Relaxed structures from a DFT study of these cases, among others:
- MoO2Cl2 adsorbed on a full inhibitor layer of (dimethylamino)dimethyl(octyl)silane (bound by SiMe2(nOct)(NMe2) → SiC12H28N* + ½ H2; 2.6 per nm²) on bare Mo(110)
- the reaction MoO2Cl2 → MoOCl2* + O* at a full inhibitor layer of (dimethylamino)dimethyl(octyl)silane (bound by SiMe2(nOct)(NMe2) → SiC12H28N* + ½ H2; 2.6 per nm²) on bare Mo(110)
- the reaction [C12H28NSi]* + MoO2Cl2 → Cl* + [C12H28NSi]MoO2Cl* at a full inhibitor layer of (dimethylamino)dimethyl(octyl)silane (bound by SiMe2(nOct)(NMe2) → SiC12H28N* + ½ H2; 2.6 per nm²) on bare Mo(110)
- the reaction MoO2Cl2 → MoO2Cl* + Cl* at a full inhibitor layer of (dimethylamino)dimethyl(octyl)silane (bound by SiMe2(nOct)(NMe2) → SiC12H28N* + ½ H2; 2.6 per nm²) on bare Mo(110)
- MoO2Cl2 adsorbed on a full inhibitor layer of (dimethylamino)dimethyl(octyl)silane (bound by SiMe2(nOct)(NMe2) → SiC12H28N* + ½ H2; 2.6 per nm²), less one molecule per cell, on bare Mo(110)
- the reaction MoO2Cl2 → MoO2Cl* + Cl* at a full inhibitor layer of (dimethylamino)dimethyl(octyl)silane (bound by SiMe2(nOct)(NMe2) → SiC12H28N* + ½ H2; 2.6 per nm²), less one molecule per cell, on bare Mo(110)
- the reaction MoO2Cl2 → MoOCl2* + O* at a full inhibitor layer of (dimethylamino)dimethyl(octyl)silane (bound by SiMe2(nOct)(NMe2) → SiC12H28N* + ½ H2; 2.6 per nm²), less one molecule per cell, on bare Mo(110)
- the reaction MoO2Cl2 → MoO2Cl2* (between the inhibitors) at a full inhibitor layer of (dimethylamino)dimethyl(octyl)silane (bound by SiMe2(nOct)(NMe2) → SiC12H28N* + ½ H2; 2.6 per nm²), less one molecule per cell, on bare Mo(110)

They can include metastable forms and reference structures, such as a clean host or a free molecule. Learned potentials proposed many of the starting structures, and made any amorphous part.

A slab (C48Cl2H112Mo89N4O2Si4), relaxed in r2SCAN+rVV10 with the first 44 atoms held:
261
Lattice="12.9631 0 0 -6.1003 11.8623 0 0 0 32.5" pbc="T T F"
Mo 6.482 0 6
Mo 9.15 0.539 6
Mo 11.819 1.078 6
Mo 1.525 1.618 6
Mo 4.194 2.157 6
Mo 6.863 2.696 6
Mo 9.532 3.235 6
Mo -0.762 3.774 6
Mo 1.906 4.314 6
Mo 4.575 4.853 6
Mo 7.244 5.392 6
Mo -3.05 5.931 6
Mo -0.381 6.47 6
Mo 2.288 7.01 6
Mo 4.957 7.549 6
Mo 7.625 8.088 6
Mo -2.669 8.627 6
Mo 0 9.166 6
Mo 2.669 9.706 6
Mo 5.338 10.245 6
Mo -4.957 10.784 6
Mo -2.288 11.323 6
Mo 0 0 8.223
Mo 2.669 0.539 8.223
Mo 5.338 1.078 8.223
Mo 8.007 1.618 8.223
Mo 10.676 2.157 8.223
Mo 0.381 2.696 8.223
Mo 3.05 3.235 8.223
Mo 5.719 3.774 8.223
Mo 8.388 4.314 8.223
Mo -1.906 4.853 8.223
Mo 0.763 5.392 8.223
Mo 3.431 5.931 8.223
Mo 6.1 6.47 8.223
Mo 8.769 7.01 8.223
Mo -1.525 7.549 8.223
Mo 1.144 8.088 8.223
Mo 3.813 8.627 8.223
Mo 6.482 9.166 8.223
Mo -3.813 9.706 8.223
Mo -1.144 10.245 8.223
Mo 1.525 10.784 8.223
Mo 4.194 11.323 8.223
Mo 4.168 2.174 10.428
Mo 9.517 3.247 10.435
Mo 4.595 4.835 10.435
Mo 7.6 8.109 10.428
Mo -0.015 9.176 10.434
Mo 2.685 9.695 10.447
Mo -4.935 10.767 10.435
Mo 9.146 0.53 10.469
Mo 11.811 1.06 10.465
Mo 1.514 1.593 10.47
Mo 6.881 2.695 10.473
Mo -0.745 3.765 10.455
Mo 1.903 4.323 10.487
Mo 7.246 5.408 10.465
Mo 9.893 5.926 10.457
Mo -0.387 6.461 10.469
Mo 2.276 6.986 10.464
Mo 4.949 7.527 10.463
Mo -2.65 8.627 10.471
Mo 5.34 10.262 10.483
Mo -2.285 11.338 10.466
Mo 0.362 11.857 10.457
Mo 2.683 0.547 12.57
Mo 5.386 1.05 12.602
Mo 8.025 1.639 12.628
Mo 10.652 2.102 12.559
Mo 0.394 2.707 12.62
Mo 3.077 3.245 12.565
Mo 5.702 3.796 12.572
Mo -1.932 4.867 12.571
Mo 3.399 5.988 12.643
Mo 6.119 6.474 12.566
Mo 8.816 6.986 12.598
Mo -1.505 7.572 12.623
Mo 1.119 8.035 12.558
Mo 3.83 8.641 12.593
Mo 6.508 9.184 12.566
Mo -3.83 9.731 12.576
Mo 1.5 10.794 12.569
Mo -0.034 0.063 12.661
Mo 8.339 4.263 12.733
Mo -1.19 10.195 12.729
Mo 4.186 11.215 12.749
Mo 0.761 5.273 12.784
C 6.843 0.479 14.328
C -2.704 6.436 14.32
C 2.684 7.496 14.311
C -0.774 1.514 14.363
H 1.636 7.968 14.45
H 11.129 1.965 14.455
H -2.135 5.452 14.497
H 1.303 11.35 14.505
H -0.161 2.376 14.726
H 3.327 8.327 14.693
H 7.551 1.203 14.798
H -2.004 7.166 14.79
H 2.884 3.697 15.082
N 8.372 4.424 15.124
H 4.996 8.869 15.107
H 6.508 9.775 15.107
N -1.202 10.36 15.135
H -3.235 10.902 15.08
H 6.337 4.932 15.176
H 6.749 7.214 15.154
H -2.942 9.168 15.219
H 3.28 1.257 15.251
H 6.661 3.198 15.265
N 1.323 5.109 15.311
H 8.999 2.429 15.389
H 1.3 2.986 15.362
H -0.611 8.349 15.402
N 4.785 10.967 15.382
H 10.284 3.61 15.538
Si 5.518 0.134 15.612
C 1.949 3.814 15.638
C 7.001 4.184 15.601
H 4.475 4.997 15.559
Si 8.952 6.067 15.613
H 0.677 9.514 15.617
C 5.516 9.707 15.575
C -2.598 10.153 15.555
H 4.551 2.374 15.681
H -0.613 4.395 15.701
H 2.918 10.055 15.705
C 9.237 3.424 15.772
Si 2.509 6.389 15.801
C -0.38 9.336 15.809
Si 11.944 0.477 15.907
C 4.157 1.377 15.894
H -0.427 6.139 15.908
C 7.534 7.24 15.913
H 7.925 8.26 15.925
H -4.808 11.472 15.992
H 2.943 11.791 16.005
C 0.057 5.177 16.07
C 3.515 10.873 16.118
C 4.143 5.672 16.349
H 4.837 6.52 16.291
H 5.654 9.469 16.64
H -2.716 10.207 16.645
H 2.166 3.73 16.711
H 6.938 4.216 16.697
C -5.551 11.738 16.747
H 3.842 1.35 16.941
H 9.104 3.444 16.857
H 7.101 7.034 16.898
H -0.555 9.338 16.891
H 9.975 1.539 17.11
H 7.416 1.823 17.129
H 0.206 5.024 17.145
H -2.417 7.958 17.06
H 0.812 7.691 17.155
H 3.669 10.683 17.191
C 11.035 1.377 17.282
H 1.561 1.724 17.258
H -2.286 5.356 17.303
C 9.762 5.956 17.315
C 1.825 7.317 17.279
H 7.172 10.805 17.273
H 1.065 11.132 17.297
C 0.222 11.831 17.319
H 11.498 2.343 17.507
H 2.475 8.169 17.506
H 4.419 3.931 17.609
C 4.221 5.001 17.74
C 1.141 0.854 17.769
C -2.896 7.362 17.844
C 6.794 1.313 17.875
H 5.932 1.973 18.04
H 9.084 5.45 18.018
H 5.155 7.646 18.034
H -0.51 11.39 18.011
H -3.838 7.879 18.068
H -3.092 11.657 18.052
H 11.12 0.772 18.192
H 1.822 6.676 18.166
H 3.26 5.052 18.263
H 6.283 5.419 18.264
H 0.359 1.251 18.422
C 2.208 0.231 18.66
C 5.279 5.586 18.676
H -0.992 7.096 18.813
H 8.507 3.142 18.873
H 8.49 0.606 18.996
C 5.104 7.069 18.968
H -1.705 9.539 18.975
H 3.298 2.043 19.089
C -2.01 7.405 19.082
C 7.595 1.219 19.169
H 6.352 9.609 19.154
H -4.331 11.252 19.213
O -0.155 4.214 19.289
H 4.101 7.242 19.373
C 2.8 1.232 19.641
H 5.246 5.033 19.622
H 7.15 7.325 19.614
C 8.003 2.594 19.682
C -2.014 8.79 19.72
H -2.354 6.667 19.813
H 7.006 0.693 19.931
H 7.097 3.166 19.913
C 6.141 7.614 19.942
H -3.051 9.042 19.974
H 0.584 9.757 19.98
H 4.581 0.096 20.071
C 6.066 9.127 20.101
H 1.987 1.708 20.201
H 0.644 8.009 20.151
H 5.025 9.416 20.284
H 9.884 4.45 20.453
H 6.914 11.739 20.546
C 3.775 0.601 20.622
H 9.808 1.953 20.647
C 0.352 8.931 20.67
C 8.933 2.569 20.889
Mo 0.295 4.552 20.902
H 5.997 7.138 20.92
Cl 2.518 5.117 21.003
C -1.141 8.926 20.963
H 7.988 9.463 21.013
H 2.877 10.056 20.985
H 4.911 2.38 21.052
H 7.503 4.974 21.133
H 3.036 8.299 21.1
C 6.933 9.673 21.227
H -2.848 11.674 21.178
C 9.407 3.959 21.313
H 9.17 6.801 21.409
H -1.393 9.859 21.479
C 6.729 11.163 21.457
C 4.374 1.596 21.604
O -0.626 5.792 21.595
C 2.681 9.19 21.625
H 8.432 2.075 21.731
H -1.372 8.111 21.655
H 5.704 11.375 21.771
C 8.307 4.86 21.868
C 1.196 9.075 21.93
H 6.151 0.48 22.076
H 3.563 2.108 22.137
H 10.188 3.857 22.073
H 6.702 9.127 22.148
Cl 0.146 2.678 22.201
H -5.566 11.551 22.227
C 8.816 6.237 22.276
H 3.281 9.302 22.53
H 0.861 9.959 22.486
C 5.317 0.952 22.611
H 1.012 8.213 22.58
H 7.859 4.367 22.737
H 8.033 6.827 22.755
H 9.655 6.155 22.971
H 4.793 0.139 23.127
H 6.361 2.774 23.13
C 5.853 1.947 23.63
H 5.04 2.372 24.223
H 6.563 1.483 24.317

A slab (C48Cl2H112Mo89N4O2Si4), relaxed in r2SCAN+rVV10 with the first 44 atoms held:
261
Lattice="12.9631 0 0 -6.1003 11.8623 0 0 0 32.5" pbc="T T F"
Mo 6.482 0 6
Mo 9.15 0.539 6
Mo 11.819 1.078 6
Mo 1.525 1.618 6
Mo 4.194 2.157 6
Mo 6.863 2.696 6
Mo 9.532 3.235 6
Mo -0.762 3.774 6
Mo 1.906 4.314 6
Mo 4.575 4.853 6
Mo 7.244 5.392 6
Mo -3.05 5.931 6
Mo -0.381 6.47 6
Mo 2.288 7.01 6
Mo 4.957 7.549 6
Mo 7.625 8.088 6
Mo -2.669 8.627 6
Mo 0 9.166 6
Mo 2.669 9.706 6
Mo 5.338 10.245 6
Mo -4.957 10.784 6
Mo -2.288 11.323 6
Mo 0 0 8.223
Mo 2.669 0.539 8.223
Mo 5.338 1.078 8.223
Mo 8.007 1.618 8.223
Mo 10.676 2.157 8.223
Mo 0.381 2.696 8.223
Mo 3.05 3.235 8.223
Mo 5.719 3.774 8.223
Mo 8.388 4.314 8.223
Mo -1.906 4.853 8.223
Mo 0.763 5.392 8.223
Mo 3.431 5.931 8.223
Mo 6.1 6.47 8.223
Mo 8.769 7.01 8.223
Mo -1.525 7.549 8.223
Mo 1.144 8.088 8.223
Mo 3.813 8.627 8.223
Mo 6.482 9.166 8.223
Mo -3.813 9.706 8.223
Mo -1.144 10.245 8.223
Mo 1.525 10.784 8.223
Mo 4.194 11.323 8.223
Mo 4.169 2.176 10.429
Mo 9.52 3.245 10.438
Mo 4.596 4.836 10.438
Mo 7.598 8.108 10.427
Mo -0.017 9.176 10.432
Mo 2.685 9.696 10.445
Mo -4.936 10.766 10.435
Mo 9.148 0.532 10.469
Mo 11.81 1.061 10.468
Mo 1.517 1.597 10.469
Mo 6.883 2.695 10.472
Mo -0.745 3.767 10.455
Mo 1.906 4.327 10.487
Mo 7.245 5.406 10.466
Mo 9.891 5.924 10.458
Mo -0.388 6.461 10.47
Mo 2.277 6.988 10.463
Mo 4.948 7.528 10.464
Mo -2.652 8.625 10.471
Mo 5.34 10.262 10.483
Mo -2.287 11.337 10.465
Mo 0.361 11.858 10.455
Mo 2.685 0.543 12.565
Mo 5.392 1.049 12.598
Mo 8.031 1.639 12.626
Mo 10.658 2.105 12.571
Mo 0.404 2.707 12.61
Mo 3.08 3.251 12.57
Mo 5.703 3.797 12.574
Mo -1.932 4.867 12.574
Mo 6.117 6.472 12.571
Mo 8.811 6.984 12.594
Mo -1.512 7.569 12.628
Mo 1.113 8.036 12.554
Mo 3.826 8.64 12.59
Mo 6.506 9.189 12.565
Mo -3.831 9.727 12.576
Mo 1.501 10.791 12.562
Mo -0.03 0.063 12.658
Mo 8.332 4.256 12.742
Mo 3.397 5.997 12.65
Mo -1.199 10.192 12.726
Mo 0.76 5.28 12.775
Mo 4.186 11.217 12.755
C 6.865 0.465 14.312
C -2.73 6.431 14.326
C 2.659 7.505 14.327
C -0.736 1.523 14.367
H 1.622 8.005 14.44
H 11.212 2.063 14.465
H -2.173 5.444 14.515
H 1.323 11.332 14.488
H 3.314 8.333 14.693
H 7.58 1.183 14.784
H -0.054 2.316 14.76
H -2.044 7.154 14.822
H 5.004 8.857 15.025
H 6.502 9.795 15.015
H 1.624 2.981 15.113
H 3.124 3.914 15.077
N 8.336 4.41 15.132
H 6.257 4.768 15.123
H 6.632 7.153 15.092
N -1.212 10.364 15.122
H -3.23 10.975 15.114
H 3.355 1.301 15.17
H -2.992 9.226 15.206
N 1.379 5.084 15.316
N 4.76 10.954 15.316
H 9.029 2.442 15.41
H 6.722 3.088 15.403
H -0.668 8.339 15.396
C 5.514 9.703 15.491
Si 5.544 0.125 15.594
H 10.275 3.665 15.563
C 2.135 3.841 15.552
C 6.978 4.124 15.631
Si 8.879 6.075 15.586
H 0.648 9.475 15.599
C -2.61 10.194 15.556
H 4.606 2.373 15.747
H -0.483 4.166 15.668
H 2.917 10.005 15.685
C 9.233 3.444 15.792
H 4.779 5.704 15.761
C 7.425 7.211 15.843
H 7.788 8.241 15.838
C -0.413 9.323 15.795
Si 11.917 0.458 15.877
C 4.193 1.37 15.869
H -0.466 5.907 15.943
Si 2.44 6.448 15.851
H 2.917 11.74 15.989
C 0.111 4.992 16.07
C 3.509 10.832 16.084
H -4.921 11.213 16.087
H 2.276 3.652 16.623
C 4.109 6 16.569
H 5.671 9.461 16.55
H -2.705 10.224 16.649
H 6.903 4.269 16.719
H 6.992 7.011 16.83
C -5.626 11.685 16.774
H 3.824 1.271 16.891
H 9.098 3.464 16.878
H 4.471 6.992 16.884
H -0.583 9.336 16.877
H 1.675 1.609 16.98
H 9.917 1.454 17.081
H 0.28 4.816 17.138
H -2.394 7.954 17.103
C 10.988 1.358 17.234
H 7.579 1.706 17.169
H 0.533 7.506 17.176
H 3.696 10.643 17.152
H -2.393 5.404 17.306
C 9.658 6.006 17.297
C 1.598 7.315 17.285
H 1.038 11.054 17.287
C 0.236 11.8 17.3
H 11.386 2.361 17.404
H 4.477 4.035 17.376
H 6.984 10.889 17.44
H 2.096 8.267 17.497
C 1.172 0.888 17.628
C 4.198 5.023 17.758
C -3.002 7.406 17.832
C 6.884 1.243 17.88
H -3.932 7.978 17.925
H 6.07 1.969 18.014
H 8.973 5.497 17.991
H -0.527 11.401 17.984
H -3.211 11.522 18.114
H 11.125 0.809 18.172
H 0.435 1.463 18.198
H 3.225 4.885 18.24
H 1.719 6.685 18.173
H 6.15 5.712 18.382
H 6.059 8.716 18.503
C 2.172 0.312 18.628
H 3.517 2.009 18.741
C 5.191 5.444 18.843
H 7.653 9.295 18.927
H -1.252 7.061 19.034
H -1.958 9.561 18.97
H 8.43 0.34 19.071
H 8.909 2.773 19.133
O -1.535 4.137 19.1
H 4.365 7.431 19.075
C 7.605 1.052 19.209
C -2.272 7.44 19.17
O 1.27 4.301 19.339
H -4.466 11.527 19.332
C 2.912 1.384 19.414
C 6.701 8.966 19.357
H 5.396 4.586 19.496
H 5.998 11.021 19.541
H 7.497 6.978 19.593
C 4.676 6.59 19.709
H 0.312 9.748 19.74
H 2.176 2.059 19.848
C 8.144 2.348 19.797
H 7.33 3.081 19.839
C -2.25 8.849 19.756
H 6.918 0.584 19.926
H -2.754 6.753 19.876
H -3.273 9.124 20.038
H 4.524 0.123 20.089
C 6.084 10.114 20.145
Mo -0.204 4.037 20.158
H 3.765 6.248 20.214
C 6.947 7.712 20.193
H 0.451 8.052 20.177
C 3.798 0.825 20.518
H 5.086 9.867 20.508
H 2.689 10.193 20.508
H 5.225 2.438 20.647
C 0.156 9.035 20.563
C 5.677 7.073 20.759
H 2.861 8.484 20.915
C -1.318 9.034 20.948
H 7.611 7.969 21.026
H 6.7 10.365 21.014
H 9.563 1.429 21.116
H 10.006 3.897 21.139
H 3.174 0.237 21.204
Cl -0.228 1.988 21.192
C 8.746 2.157 21.185
H 3.069 3.486 21.207
H 7.71 4.787 21.185
C 4.531 1.904 21.311
C 2.537 9.454 21.301
H 5.965 6.225 21.387
H 5.181 7.783 21.427
H -1.549 9.984 21.44
H -1.504 8.248 21.689
C 1.075 9.409 21.718
H 7.989 1.713 21.844
C 9.272 3.444 21.814
Cl -0.362 5.498 21.912
C 3.6 2.915 21.976
H 5.154 1.429 22.078
C 8.193 4.476 22.118
H 3.191 9.722 22.133
H 0.774 10.386 22.114
H 9.505 6.2 22.227
H 5.1 4.432 22.341
H 2.829 2.376 22.54
H 0.94 8.69 22.533
H 9.81 3.203 22.737
H 7.41 4.01 22.727
C 8.742 5.704 22.832
C 4.336 3.879 22.893
H 7.955 6.431 23.047
H 3.656 4.607 23.339
H 4.84 3.348 23.705
H 9.21 5.428 23.78

A slab (C48H112Mo88N4Si4), relaxed in r2SCAN+rVV10 with the first 44 atoms held:
256
Lattice="12.9631 0 0 -6.1003 11.8623 0 0 0 32.5" pbc="T T F"
Mo 6.482 0 6
Mo 9.15 0.539 6
Mo 11.819 1.078 6
Mo 1.525 1.618 6
Mo 4.194 2.157 6
Mo 6.863 2.696 6
Mo 9.532 3.235 6
Mo -0.762 3.774 6
Mo 1.906 4.314 6
Mo 4.575 4.853 6
Mo 7.244 5.392 6
Mo -3.05 5.931 6
Mo -0.381 6.47 6
Mo 2.288 7.01 6
Mo 4.957 7.549 6
Mo 7.625 8.088 6
Mo -2.669 8.627 6
Mo 0 9.166 6
Mo 2.669 9.706 6
Mo 5.338 10.245 6
Mo -4.957 10.784 6
Mo -2.288 11.323 6
Mo 0 0 8.223
Mo 2.669 0.539 8.223
Mo 5.338 1.078 8.223
Mo 8.007 1.618 8.223
Mo 10.676 2.157 8.223
Mo 0.381 2.696 8.223
Mo 3.05 3.235 8.223
Mo 5.719 3.774 8.223
Mo 8.388 4.314 8.223
Mo -1.906 4.853 8.223
Mo 0.763 5.392 8.223
Mo 3.431 5.931 8.223
Mo 6.1 6.47 8.223
Mo 8.769 7.01 8.223
Mo -1.525 7.549 8.223
Mo 1.144 8.088 8.223
Mo 3.813 8.627 8.223
Mo 6.482 9.166 8.223
Mo -3.813 9.706 8.223
Mo -1.144 10.245 8.223
Mo 1.525 10.784 8.223
Mo 4.194 11.323 8.223
Mo 4.168 2.177 10.43
Mo 9.519 3.246 10.44
Mo -0.749 3.761 10.448
Mo 4.596 4.835 10.437
Mo 7.6 8.108 10.43
Mo -0.017 9.178 10.435
Mo 2.685 9.695 10.444
Mo -4.935 10.767 10.436
Mo 9.15 0.532 10.469
Mo 11.811 1.061 10.465
Mo 1.518 1.596 10.47
Mo 6.883 2.695 10.471
Mo 1.906 4.328 10.485
Mo 7.247 5.406 10.469
Mo 9.893 5.926 10.458
Mo -0.382 6.46 10.472
Mo 2.282 6.995 10.46
Mo 4.95 7.527 10.466
Mo -2.65 8.625 10.471
Mo 5.339 10.26 10.483
Mo -2.286 11.338 10.468
Mo 0.362 11.859 10.454
Mo 2.686 0.545 12.573
Mo 5.389 1.053 12.601
Mo 8.03 1.642 12.627
Mo 10.661 2.106 12.573
Mo 0.407 2.709 12.609
Mo 3.076 3.253 12.573
Mo 5.701 3.798 12.573
Mo -1.932 4.864 12.574
Mo 6.115 6.474 12.573
Mo 8.818 6.984 12.603
Mo -1.509 7.575 12.629
Mo 1.12 8.042 12.561
Mo 3.83 8.644 12.597
Mo 6.508 9.183 12.569
Mo -3.831 9.728 12.576
Mo 1.499 10.793 12.563
Mo -0.029 0.062 12.66
Mo 8.333 4.258 12.739
Mo 0.746 5.3 12.711
Mo 3.396 5.998 12.66
Mo -1.199 10.193 12.732
Mo 4.187 11.221 12.738
C 6.86 0.474 14.321
C -2.692 6.423 14.34
C 2.675 7.493 14.348
C -0.728 1.535 14.376
H 11.222 2.081 14.467
H -2.116 5.44 14.514
H 1.622 7.962 14.453
H 1.322 11.341 14.49
H -0.035 2.336 14.744
H 3.315 8.351 14.679
H 7.579 1.198 14.778
H -1.993 7.154 14.809
H 3.174 3.953 15.147
H 5.018 8.874 15.069
H 6.522 9.79 15.103
H -3.226 10.925 15.141
H 1.675 3.028 15.166
N 8.353 4.421 15.152
H 6.285 4.822 15.15
H 6.719 7.188 15.191
N -1.197 10.368 15.153
H 3.32 1.275 15.274
H -2.943 9.19 15.278
H 9.013 2.438 15.389
H 6.712 3.13 15.399
H -0.625 8.352 15.415
N 4.789 10.965 15.383
N 1.454 5.105 15.513
Si 5.545 0.137 15.599
H 10.278 3.637 15.554
C 2.202 3.858 15.648
C 6.992 4.156 15.649
Si 8.941 6.067 15.605
H 0.681 9.501 15.589
C 5.526 9.708 15.559
C -2.584 10.174 15.603
H 4.593 2.379 15.724
H 2.932 10.037 15.698
C 9.233 3.431 15.787
H -0.405 4.184 15.804
C -0.373 9.339 15.808
Si 11.94 0.479 15.882
C 4.197 1.38 15.918
H 4.851 5.77 15.873
Si 2.496 6.494 15.912
C 7.523 7.233 15.93
H 7.899 8.258 15.917
H 2.938 11.771 15.995
H -0.394 5.915 16.126
C 3.521 10.86 16.112
H -4.855 11.344 16.085
C 0.186 4.999 16.235
H 5.654 9.451 16.621
H 2.377 3.593 16.7
H 6.924 4.281 16.741
C 4.165 6.077 16.661
H -2.671 10.229 16.698
C -5.592 11.733 16.789
H 9.099 3.436 16.874
H 7.109 7.035 16.925
H -0.522 9.352 16.894
H 3.891 1.324 16.966
H 4.526 7.067 16.981
H 9.943 1.497 17.079
H 1.616 1.696 17.108
H -2.22 7.847 17.118
H 7.555 1.742 17.153
H 0.6 7.577 17.239
H 3.673 10.671 17.189
C 11.008 1.382 17.252
H 0.325 4.794 17.31
H -2.329 5.301 17.315
C 9.746 5.944 17.326
C 1.674 7.433 17.323
H 1.061 11.079 17.288
C 0.251 11.816 17.311
H 11.428 2.375 17.431
H 7.053 10.879 17.399
H 4.444 4.097 17.465
H 2.138 8.416 17.452
C 1.142 0.918 17.71
C 4.227 5.098 17.849
C 6.892 1.264 17.884
C -2.849 7.332 17.851
H -3.757 7.94 17.933
H 6.072 1.977 18.046
H 9.038 5.469 18.023
H -0.503 11.407 18
H -3.165 11.652 18.144
H 11.119 0.811 18.18
H 0.372 1.427 18.299
H 3.252 5.014 18.349
H 1.85 6.878 18.252
H 6.214 5.706 18.419
H 6.201 8.697 18.516
C 2.164 0.348 18.688
H 3.34 2.145 18.897
C 5.266 5.464 18.912
H 7.79 9.296 18.909
H 8.488 0.375 19.01
H 8.905 2.834 18.99
H -1.821 9.485 18.974
H -1.109 6.976 19.072
C 7.667 1.083 19.184
C -2.127 7.365 19.195
H 4.503 7.466 19.198
H -4.427 11.479 19.341
C 6.852 8.953 19.358
C 2.822 1.421 19.543
H 5.465 4.59 19.546
H 7.65 6.965 19.559
H 6.117 10.99 19.552
C 8.235 2.384 19.735
C 4.826 6.616 19.811
C -2.102 8.78 19.77
H 0.425 9.792 19.752
H 7.018 0.615 19.937
H 7.416 3.099 19.88
H -2.632 6.694 19.901
H 4.494 0.168 20.039
H 2.041 1.989 20.062
H 0.636 8.098 20.146
H -3.125 9.052 20.054
C 7.133 7.702 20.186
C 6.23 10.089 20.16
H 3.934 6.295 20.364
H 5.242 9.822 20.535
H 2.797 10.294 20.505
C 3.81 0.853 20.556
H 5.287 2.418 20.574
C 0.306 9.057 20.561
H 10.364 3.857 20.849
C 5.889 7.07 20.812
H 9.777 1.435 20.883
H 3.041 8.596 20.914
C 9 2.194 21.038
H 8.169 4.936 21
H 7.838 7.957 20.986
C -1.165 8.989 20.955
H 6.855 10.347 21.02
H 3.262 0.242 21.284
C 4.626 1.913 21.29
H 3.226 3.548 21.266
C 2.675 9.552 21.299
H 6.201 6.209 21.412
H 5.44 7.777 21.516
H -1.431 9.926 21.459
C 9.641 3.47 21.579
H -1.315 8.193 21.694
C 1.217 9.447 21.717
H 8.32 1.784 21.796
C 8.637 4.567 21.919
H 5.286 1.423 22.017
C 3.784 2.964 22.005
H -2.898 6.192 22.092
H 3.318 9.848 22.131
H 0.881 10.407 22.127
H 5.405 4.375 22.239
H 10.217 3.226 22.479
H 7.828 4.134 22.52
H 1.113 8.715 22.527
H 3.035 2.467 22.633
C 9.262 5.732 22.673
C 4.632 3.903 22.85
H 8.528 6.509 22.898
H 4.035 4.698 23.301
H 9.694 5.397 23.62
H 5.136 3.362 23.655
